Compound; Symmetry; System; Theory; Remark; Result
(001)-oriented silicon substrate with a clean 2×1 germanium cap three atomic layers thick; -; reaction SiH4(g) → SiH3* + H* (dissociative adsorption) at the two atoms of one dimer (bare Ge and bare Ge), A = 2.36 nm² per surface cell; transition-state theory on rev-vdW-DF2//r2SCAN+rVV10; r2SCAN+rVV10 missed its lab check on barriers; log10 of the rate constant in s⁻¹ from the adsorbed state at 800 °C 8.4
amorphous oxide with a metal composition of In:Ga:Zn = 1:1:2; -; random O atom, defectless; r2SCAN with a full core hole; "such values missed their lab check; a learned potential made the glass"; "site-averaged oxygen K-edge X-ray absorption onset for the 3 atoms bound to 1 gallium and 3 zinc (taken at 0.25 Mb after 1 eV broadening and calibration to the experimental peak of ZnO) 532.49 eV; 5-site average of the K-shell photoabsorption threshold E_th of O in a coordination environment of 2 In, 1 Ga and 1 Zn (0.25 Mb crossing, 1 eV smearing, calibrated to the experimental ZnO peak position) 532.22 eV; site-averaged oxygen K-edge X-ray absorption onset for the 6 atoms bound to 2 indium and 2 zinc (taken at 0.25 Mb after 1 eV broadening and calibration to the experimental peak of ZnO) 531.69 eV; site-averaged oxygen K-edge X-ray absorption onset for the 3 atoms bound to 3 indium and 1 zinc (taken at 0.25 Mb after 1 eV broadening and calibration to the experimental peak of ZnO) 531.54 eV; 7-site average of the K-shell photoabsorption threshold E_th of O in a coordination environment of 1 In, 1 Ga and 1 Zn (0.25 Mb crossing, 1 eV smearing, calibrated to the experimental ZnO peak position) 531.93 eV; 6-site average of the K-shell photoabsorption threshold E_th of O in a coordination environment of 1 In, 1 Ga and 2 Zn (0.25 Mb crossing, 1 eV smearing, calibrated to the experimental ZnO peak position) 532.26 eV"
decomposition of CH₃CH₂OH* to CH₃CHOH* + H* over Rh(111) in the presence of coadsorbed cyclopentadienyl (Cp) at 1.9 nm⁻²; -; in-plane cell area 1.57 nm²; r2SCAN+rVV10//rev-vdW-DF2; "the same calculation in rev-vdW-DF2 missed its lab check on clean surfaces' barriers; the slab's lower magnetic state isn't used"; "energy barrier for the surface reaction from the adsorbed initial state 0.65 eV; reverse reaction barrier with respect to separately adsorbed products 0.85 eV"
the reaction Mo((CH3)3CN)2(N(CH3)2)2* → Mo((CH3)3CN)(N(CH3)2)2* + (CH3)3CN* on Mo(110) precovered with 24.0 B per nm²; -; 1.75 nm² cell; RPBE//rev-vdW-DF2; "the saddle has no imaginary mode on a rigid slab; the surface itself rearranges; the search may have missed a lower arrangement of the layer; DFT didn't follow the whole path"; energy barrier for the surface reaction from the adsorbed initial state 0.93 eV
baddeleyite (zirconium dioxide); -; nitrogen dopant on an oxygen site paired with an aluminum dopant on a zirconium site, charge -1, spin 1/2, on the O site with 3 Zr at a mean 2.09 Å, about C1 symmetry, nucleus: Zr with 6 O at 2.05 to 2.31 Å and 1 N at 2.22 Å, 2.22 Å from the atom with the most spin; PBEsol on HSE06 geometries; "this charge is never the stable one; the isotropic part lacks core polarization"; ⁹¹Zr anisotropic hyperfine coupling constant b (A∥ = a + 2b) -0.53 MHz
antiparallel bilayer of GaSe-type AlS on GaS with its upper layer shifted 5/6 of the cell's long diagonal from AbbA AccA stacking; -; sites lettered from the bottom, anions in capitals, strained to a common lattice, AbbA BaaB is at 1/3; r2SCAN+rVV10; not checked against measurements; "ΔE relative to AbbA BaaB stacking 38.03 meV per unit cell; vertical distance between the nearest atomic planes of adjacent layers 3.575 Å; potential step (top vacuum minus bottom vacuum) 16.5 mV"
ruthenium aluminide; Pm3̄m; Ti randomly substituted for Al, 6.1 defects per 100 lattice sites, i.e. 12% of the Al sublattice; DFT-PBEsol; -; "atomic RMSD from ideal lattice sites 0.02 Å; largest principal strain against the perfect crystal at equal volume, in any cell, uncertain by up to 2 points 0.2 %"
amorphous Ga-Zn-O with Ga:Zn = 1:1; -; "Ga atom (bonded to 5 O; to 4 O without the defect; 3.74 Å from the defect) at an O vacancy (charge +2; the missing O was bonded to 2 Ga and 1 Zn; nearest metals Zn at 2.0 Å, Ga at 2.2 Å, Ga at 2.9 Å, Zn at 3.3 Å and Ga at 3.5 Å)"; LAK on r2SCAN geometries; "such values missed their lab check; a learned potential made the glass"; ⁷¹Ga C_Q -18.0 MHz
amorphous In-Ga-O with In:Ga = 2:1; -; O atom (bonded to 3 In and 1 Ga at 2.03 to 2.31 Å), no defects, quench #6; r2SCAN with semicore states; "such values missed their lab check; a learned potential made the glass"; ¹⁷O C_Q 2.17 MHz
Sb substituted at the Ta position in non-crystalline Ta₇₅Si₂₅; -; averaged over the different sites; DFT-r2SCAN; "not checked against measurements; a learned potential made the glass"; E_sub with μ_Sb and μ_Ta set to the bulk elements 1.45 eV
amorphous In-Ga-Zn oxide (In:Ga:Zn = 1:3:2); -; O atom (neighbours Ga at 1.88 Å (which has 5 O), Ga at 2.01 Å (5 O), Ga at 2.03 Å (5 O), Zn at 2.18 Å (5 O)), defect-free, quenched sample 7, 1 eV broadening, energy scale calibrated to ZnO's measured peak; r2SCAN with a full core hole; "not checked against measurements; a learned potential made the glass"; "oxygen K-edge photoabsorption cross section at peak 1 of 2 1.49 Mb; peak absorption cross section at the oxygen K edge (2nd peak out of 2) 0.84 Mb"
adsorbate-free β-Si₃N₄(0001); -; "I atom (in H2ISi; bonded to Si, and to Si of the surface) of reacted SiH2I2 (split into H2ISi (on N and Si) and I (on Si)), at a coverage of 0.67/nm²"; r2SCAN on r2SCAN+rVV10 geometries; "the surface is metastable, as it has a lower form; other products may be lower"; "I Bader charge (ground state) -0.50 e; Bader charge of I with the core hole (hole charge included) 0.09 e; core-hole-induced increase in the adsorbate's Bader electron count (overestimates CT) 0.30"
fluorite calcium fluoride; -; sulfur in an interstitial position, in the lowest-energy configuration along its migration path; DD-r2SCAN; "a rival form or path lies close; not checked against measurements"; "relaxation volume (charge state +2, electron reservoir at the VBM) 28.2 Å^3; relaxation volume for q = +2, E_F at the CBM 51.0 Å^3"
amorphous In-Zn-O with In:Zn = 1:5; -; "O atom (bonded to 4 Zn; 2.98 Å from the defect) (the higher in coupling of 2 such) at interstitial H (charge -1; as a hydroxyl; nearest metals Zn at 2.3 Å, Zn at 2.5 Å, Zn at 2.5 Å, Zn at 2.5 Å and In at 2.8 Å)"; LAK on r2SCAN geometries; "such values missed their lab check; a learned potential made the glass; it may ionize in a larger cell; metals trap two of the electrons, and in HSE06 such forms are almost never as stable as charge +1; includes a lasting rearrangement of the glass"; ¹⁷O C_Q 1.93 MHz
N adsorbed on clean Ru(101̄0), coverage 4.4 nm⁻²; -; reaction NH3(g) → N(surface) + 3/2 H2(g), surface area of 0.92 nm² per cell; RPBE//r2SCAN+rVV10; "r2SCAN+rVV10 missed its lab check; r2SCAN+rVV10's magnetism here may be an artefact"; mean reaction energy between zero coverage and this coverage 0.47 eV
OH-terminated α-cristobalite SiO₂(101) with 4.9 single Si-OH groups per nm²; -; band of the Si-O stretch of OH bonded to Hf and Si (one mode per cell) at the reacting site after the step O-Hf(NEtMe)(OH)2* + H2O → O-Hf(OH)3* + HNEtMe (earlier: Hf(NEtMe)4 binds at O-H and loses NEtMe as HNEtMe, then H2O replaces the grafted group's NEtMe with OH, releasing HNEtMe (twice)), in-plane cell area of 1.6 nm²; r2SCAN+rVV10; "such values missed their lab check in r2SCAN+rVV10; the product may have lower forms"; "vibrational frequency in the harmonic approximation 852 cm-1; harmonic wavenumber after deuteration (H → D) 859 cm-1"